DFT results

AgO2Rb [Pmmm]; N12 (remark: without LO-TO splitting); ω_max(Γ): 552 cm^-1
HfSSe7Sn3 [P3m1], (0001) biaxial strain, ε = +1.2%; rVV10 (remark: without LO-TO splitting); ω_max(Γ): 278 cm^-1
AlGa3N4 [I-42m]; DFT (PBEsol) (remark: without LO-TO splitting); ω_max(Γ): 704 cm^-1
MgSrCu2 [P63/mmc]; DFT (PBEsol) (remark: without LO-TO splitting); ω_max(Γ): 306 cm^-1